DFT results

Crystal; Symmetry; Case; Theory; Remark; Result
MgO; -; N(O)-Ga(Mg), charge -1, spin 1/2, about C4v symmetry, nucleus: O with 5 Mg at 1.97 to 2.08 Å, 2.49 Å from the atom with the most spin; r2SCAN on HSE06 geometries; this charge is never the stable one; "¹⁷O nuclear quadrupole coupling e²Qq/h 0.58 MHz; N↑ − N↓ in the atom's Voronoi cell 0.109 electrons"
baddeleyite (ZrO2); -; Sc(Zr)-Nb(Zr), charge -1, spin 1/2, about C1 symmetry, nucleus: O with 1 Nb at 2.13 Å and 3 Zr at 2.16 to 2.28 Å, 2.13 Å from the atom with the most spin; HSE06; the sign means little, as η is near 1; "¹⁷O nuclear quadrupole coupling e²Qq/h 1.15 MHz; nuclear quadrupole coupling asymmetry η 0.90"
α-Al2O3; R-3c; Hf on Al's site next to interstitial H, charge -1, spin 1/2, about C1 symmetry, nucleus: O with 3 Al at 1.81 to 1.91 Å and 1 Hf at 2.09 Å, 2.09 Å from the atom with the most spin; DD-PBE0 on HSE06 geometries; the sign means little, as η is near 1; ¹⁷O nuclear quadrupole coupling e²Qq/h 2.68 MHz
HfZrO4; Pc; point defect Pt(Hf), polar orthorhombic phase, Hf and Zr in alternate (001) planes, charge -3, spin 1/2, about C1 symmetry, nucleus: O with 2 Zr at 2.08 to 2.13 Å and 1 Hf at 2.14 Å, 2.71 Å from the atom with the most spin; r2SCAN on HSE06 geometries; this charge is never the stable one; "¹⁷O nuclear quadrupole coupling e²Qq/h -1.35 MHz; N↑ − N↓ in the atom's Voronoi cell 0.012 electrons"